Simulation summary

Task: estimate the r2SCAN meta-GGA result for delta-Pd2Al3 in P-3m1 (+2% uniaxial strain along [1-100], other dimensions held).
Answer: nearest-neighbor distance averaged over all atoms 2.537 Å, shortest Al nearest-neighbour distance 2.527 Å and longest Al–neighbour distance in the first coordination sphere 3.092 Å

Task: estimate the r2SCAN meta-GGA result for La4Ni6Au2SiGe7 in I-42m (+2% (001) biaxial strain, out-of-plane dimension fixed).
Answer: nearest-neighbor distance averaged over all atoms 2.613 Å, shortest Au nearest-neighbour distance 2.586 Å and longest Au–neighbour distance in the first coordination sphere 2.587 Å

Q: What does HSE06 hybrid DFT give for InGeP in P3m1 (+1.5% (0001) biaxial strain, out-of-plane dimension fixed)?
A: The nearest-neighbor distance averaged over all atoms is 2.485 Å, the shortest In nearest-neighbour distance is 2.540 Å and the longest In–neighbour distance in the first coordination sphere is 2.673 Å.

Task: estimate the r2SCAN meta-GGA result for MgCdZn2S4 in R3m (+1.5% (0001) biaxial strain, out-of-plane dimension fixed).
Answer: nearest-neighbor distance averaged over all atoms 2.396 Å, shortest Zn nearest-neighbour distance 2.341 Å and longest Zn–neighbour distance in the first coordination sphere 2.416 Å

Q: What does HSE06 hybrid DFT give for MgCdSeTe in R3m (+2% (10-10) biaxial strain, out-of-plane dimension fixed)?
A: The nearest-neighbor distance averaged over all atoms is 2.714 Å, the shortest Cd nearest-neighbour distance is 2.701 Å and the longest Cd–neighbour distance in the first coordination sphere is 2.819 Å.

Task: estimate the r2SCAN meta-GGA result for Sc3NiZn2 in P-3m1 (same cell size and shape as Sc3PtZn2).
Answer: nearest-neighbor distance averaged over all atoms 2.844 Å and mean bond length between the Ni site and its 8 nearest neighbours 2.849 Å

Q: What does r2SCAN+D3(BJ) give for C6H6Se6 in P2_1/c (same cell size and shape as C6H6S6)?
A: The nearest-neighbor distance averaged over all atoms is 1.361 Å and the d_avg (Se site to first-shell neighbours) is 1.923 Å.

Task: estimate the r2SCAN meta-GGA result for GaIn4AsSb4 in R3m ([0001] axis strained by +1.5%, remaining dimensions unchanged).
Answer: nearest-neighbor distance averaged over all atoms 2.760 Å, shortest In nearest-neighbour distance 2.670 Å and longest In–neighbour distance in the first coordination sphere 2.855 Å

Q: What does DFT (PBEsol) give for MnAu2Al in Pmmm (same cell size and shape as MnAu2Ga)?
A: The nearest-neighbor distance averaged over all atoms is 2.747 Å and the mean bond length between the Al site and its 12 nearest neighbours is 2.836 Å.

Task: estimate the r2SCAN meta-GGA result for BaLa2FeO6 in R-3 (on the lattice of BaSc2FeO6).
Answer: nearest-neighbor distance averaged over all atoms 1.985 Å and mean bond length between the La site and its 6 nearest neighbours 2.486 Å

Task: estimate the r2SCAN meta-GGA result for B4N3Sb in Amm2 (on the lattice of B4N3As).
Answer: nearest-neighbor distance averaged over all atoms 1.625 Å and mean bond length between the Sb site and its 4 nearest neighbours 1.992 Å

Q: What does r2SCAN meta-GGA give for RuAu3Al4 in P4/mmm (same cell size and shape as RuPt3Al4)?
A: The nearest-neighbor distance averaged over all atoms is 2.622 Å and the mean bond length between the Au site and its 12 nearest neighbours is 2.739 Å.

Q: What does r2SCAN+D3(BJ) give for ordered SnS1.2Te0.8 in P3m1 (+1.6% (0001) biaxial strain, out-of-plane dimension fixed)?
A: The nearest-neighbor distance averaged over all atoms is 2.714 Å, the shortest Te nearest-neighbour distance is 2.890 Å and the longest Te–neighbour distance in the first coordination sphere is 2.898 Å.

Task: estimate the r2SCAN meta-GGA result for CrB3 in R-3m (on the lattice of VB3).
Answer: nearest-neighbor distance averaged over all atoms 1.841 Å and mean bond length between the Cr site and its 10 nearest neighbours 2.236 Å

Q: What does r2SCAN meta-GGA give for WP2 in Cmc21 (+1.2% shear strain between [100] and [001])?
A: The nearest-neighbor distance averaged over all atoms is 2.261 Å, the shortest P nearest-neighbour distance is 2.152 Å and the longest P–neighbour distance in the first coordination sphere is 2.152 Å.

Q: What does r2SCAN meta-GGA give for Sb3Ga3N5As in P3m1 (same cell size and shape as In3Ga3N5As)?
A: The nearest-neighbor distance averaged over all atoms is 2.086 Å and the mean bond length between the Sb site and its 4 nearest neighbours is 2.243 Å.

Task: estimate the DFT (PBEsol) result for CoPt3Ti3Al in C222 (on the lattice of CoAg3Ti3Al).
Answer: nearest-neighbor distance averaged over all atoms 2.627 Å and mean bond length between the Pt site and its 12 nearest neighbours 2.802 Å

Q: What does r2SCAN+D3(BJ) give for ordered HfSe1.75Te0.25 in P3m1 (-4.5% (0001) biaxial strain, out-of-plane dimension fixed)?
A: The nearest-neighbor distance averaged over all atoms is 2.648 Å, the shortest Se nearest-neighbour distance is 2.610 Å and the longest Se–neighbour distance in the first coordination sphere is 2.637 Å.

Q: What does r2SCAN meta-GGA give for D0a NbNi3 ([100] axis strained by -3%, remaining dimensions unchanged)?
A: The nearest-neighbor distance averaged over all atoms is 2.497 Å, the shortest Ni nearest-neighbour distance is 2.484 Å and the longest Ni–neighbour distance in the first coordination sphere is 2.703 Å.

Task: estimate the r2SCAN meta-GGA result for MgCu8 in I4/mmm (same cell size and shape as MgZn8).
Answer: nearest-neighbor distance averaged over all atoms 2.616 Å and mean bond length between the Cu site and its 12 nearest neighbours 2.752 Å

Q: What does HSE06 hybrid DFT give for ordered SrSe0.25Te0.75 in Cmmm ([100] axis strained by +2.4%, remaining dimensions unchanged)?
A: The nearest-neighbor distance averaged over all atoms is 3.273 Å, the shortest Te nearest-neighbour distance is 3.298 Å and the longest Te–neighbour distance in the first coordination sphere is 3.403 Å.

Task: estimate the DFT (PBEsol) result for Ge5SnS5Se in P3m1 (-4.5% (10-10) biaxial strain, out-of-plane dimension fixed).
Answer: nearest-neighbor distance averaged over all atoms 2.607 Å, shortest Sn nearest-neighbour distance 2.759 Å and longest Sn–neighbour distance in the first coordination sphere 2.796 Å

Task: estimate the r2SCAN+rVV10 result for HfZr4Se5Te5 in P3m1 (+3% uniaxial strain along [1-100], other dimensions held).
Answer: nearest-neighbor distance averaged over all atoms 2.779 Å, shortest Te nearest-neighbour distance 2.871 Å and longest Te–neighbour distance in the first coordination sphere 2.950 Å

Task: estimate the DFT (PBEsol) result for NaScSe2 in P3m1 (same cell size and shape as CuScSe2).
Answer: nearest-neighbor distance averaged over all atoms 2.476 Å and mean bond length between the Na site and its 4 nearest neighbours 2.506 Å

Task: estimate the HSE06 hybrid DFT result for SrO2 in C2/c (+2.25% shear strain between [010] and [001]).
Answer: nearest-neighbor distance averaged over all atoms 1.831 Å, shortest O nearest-neighbour distance 1.477 Å and longest O–neighbour distance in the first coordination sphere 1.478 Å

Task: estimate the r2SCAN meta-GGA result for SnGe4Si7 in P3m1 (+3% (0001) biaxial strain, out-of-plane dimension fixed).
Answer: nearest-neighbor distance averaged over all atoms 2.428 Å, shortest Sn nearest-neighbour distance 2.569 Å and longest Sn–neighbour distance in the first coordination sphere 2.622 Å

Q: What does r2SCAN meta-GGA give for Sc2Ir3Pb2 in R3m (same cell size and shape as Sc2Ir3Sn2)?
A: The nearest-neighbor distance averaged over all atoms is 2.719 Å and the d_avg (Pb site to first-shell neighbours) is 2.891 Å.

Q: What does r2SCAN meta-GGA give for Zr4VMo5Ir2 in Amm2 (sheared by +2.4% between the [100] and [001] axes)?
A: The nearest-neighbor distance averaged over all atoms is 2.713 Å, the shortest Zr nearest-neighbour distance is 2.979 Å and the longest Zr–neighbour distance in the first coordination sphere is 3.462 Å.

Task: estimate the HSE06+D3 result for C10H10F6ClN2P in C2/m (sheared by +1.5% between the [100] and [010] axes).
Answer: nearest-neighbor distance averaged over all atoms 1.251 Å, shortest P nearest-neighbour distance 1.614 Å and longest P–neighbour distance in the first coordination sphere 1.616 Å

Task: estimate the r2SCAN+rVV10 result for Ti2SnMoS8 in Pmm2 (same cell size and shape as Ti2VMoS8).
Answer: nearest-neighbor distance averaged over all atoms 2.418 Å and mean bond length between the Sn site and its 6 nearest neighbours 2.527 Å

Q: What does DFT (PBEsol) give for Ti2FePtNi4Pd4 in P1 (same cell size and shape as Mn2FePtNi4Pd4)?
A: The nearest-neighbor distance averaged over all atoms is 2.550 Å and the mean bond length between the Ti site and its 12 nearest neighbours is 2.634 Å.

Q: What does r2SCAN meta-GGA give for Pt2Cu3Al5 in P4/mmm ([110] axis strained by +3.6%, remaining dimensions unchanged)?
A: The nearest-neighbor distance averaged over all atoms is 2.596 Å, the shortest Al nearest-neighbour distance is 2.577 Å and the longest Al–neighbour distance in the first coordination sphere is 3.146 Å.